Simulation summary

CaAu2Zn3 [P6/mmm] / r²SCAN / states at the Fermi level per eV per atom of its element (Ca 3d) 0.46 / states at the Fermi level per eV per atom of its element (Au 5d) 0.056 / states at the Fermi level per eV per atom of its element (Zn 3d) 0.007
ZnIn₂CrO₆ [P1, No. 1] / r2SCAN+U / calculated least direct gap 0.91 eV